With ωB97M-V//ωB97X-D3(BJ), we obtain for the gas-phase dissociation BiPh⁺ → Bi⁺ + Ph (remark: not checked against measurements; an atom's spin-orbit lowering may be too small) an E_diss at 0 K of 2.28 eV.

Calculations on the gas-phase dissociation HfF4(py)⁺ (in loosely held pieces) → HfF4⁺ + pyridine (py: pyridine) with ωB97M-V//ωB97X-D3(BJ) (remark: not checked against measurements) yield an E_diss at 0 K of 5.14 eV.

Calculations on gas-phase bond cleavage in TiCl3Br⁻ yielding TiCl2Br + Cl⁻ with ωB97M-V//ωB97X-D3(BJ) (remark: not checked against measurements; unsure, as CCSD(T) disagrees) yield an E_diss at 0 K of 3.18 eV.

With ωB97M-V//ωB97X-D3(BJ), we obtain for the gas-phase dissociation TaH2Cl⁻ → TaHCl + H⁻ (remark: not checked against measurements; a ground state's spin is unsure) an E_diss at 0 K of 3.54 eV.

Calculations on the gas-phase dissociation Si2Br6⁺ → SiBr3SiBr2 + Br⁺ (parent molecule: hexabromodisilane) with ωB97M-V//ωB97X-D3(BJ) (remark: not checked against measurements) yield an E_diss at 0 K of 6.08 eV.

With ωB97M-V//ωB97X-D3(BJ), we obtain for the gas-phase dissociation Hf(CH2Ph)Cl3⁺ (rearranged) → Hf(CH2Ph)Cl2⁺ (rearranged) + Cl (remark: not checked against measurements) an E_diss at 0 K of 3.12 eV.

With ωB97M-V//ωB97X-D3(BJ), we obtain for the gas-phase dissociation Si(vinyl)⁺ → Si + C2H3⁺ (remark: not checked against measurements) an E_diss at 0 K of 5.40 eV.

With ωB97M-V//ωB97X-D3(BJ), we obtain for Br loss from MoOClBr⁺ to give MoOCl⁺ in the gas phase (remark: not checked against measurements) an E_diss at 0 K of 2.74 eV.

Calculations on loss of I⁺ from gas-phase SiI2⁺ leaving neutral SiI with ωB97M-V//ωB97X-D3(BJ) (remark: not checked against measurements) yield an E_diss at 0 K of 4.38 eV.

With ωB97M-V//ωB97X-D3(BJ), we obtain for Br loss from RhOBr2⁺ to give RhOBr⁺ in the gas phase (remark: not checked against measurements; a ground state's spin is unsure) an E_diss at 0 K of 1.80 eV.

Calculations on anion dissociation (AlI2⁻ → AlI⁻ + I, gas phase) with ωB97M-V//ωB97X-D3(BJ) (remark: not checked against measurements) yield an E_diss at 0 K of 3.86 eV.

Calculations on the gas-phase dissociation Zn(OEt)⁻ → Zn + OEt⁻ with ωB97M-V//ωB97X-D3(BJ) (remark: not checked against measurements) yield an E_diss at 0 K of 1.23 eV.

Calculations on the gas-phase dissociation MoCl2(NH2)⁺ → MoCl(NH2)⁺ + Cl with ωB97M-V//ωB97X-D3(BJ) (remark: not checked against measurements) yield an E_diss at 0 K of 3.54 eV.

Calculations on loss of PF3⁺ from gaseous Mo(CO)5(PF3)⁺ to leave neutral Mo(CO)5 with ωB97M-V//ωB97X-D3(BJ) (remark: not checked against measurements; far from the other functionals) yield an E_diss at 0 K of 4.95 eV.

With ωB97M-V//ωB97X-D3(BJ), we obtain for the dissociation of gaseous SiCl2(OH)⁻ into SiCl2⁻ and OH (remark: not checked against measurements) an E_diss at 0 K of 5.00 eV.

With ωB97M-V//ωB97X-D3(BJ), we obtain for the gas-phase dissociation TaCl(NMe2)⁻ → TaCl⁻ + NMe2 (remark: not checked against measurements; a ground state's spin is unsure) an E_diss at 0 K of 3.77 eV.